Computed values

V_N–2H complex near the Al2O3/GaN(0001) interface, in the GaN, 6.2 Å away from interface 2 with Al2O3, nitrogen face (000-1) | r²SCAN (remark: one site in one model; not checked against measurements) | binding energy (positive if bound) relative to 2 separate atoms of interstitial H 5.1 Å into the GaN (Fermi level at mid-gap of GaN) 1.75 eV | binding energy (positive if bound) relative to 2 separate atoms of interstitial H 5.1 Å into the GaN (Fermi level at the CBM of GaN) 3.64 eV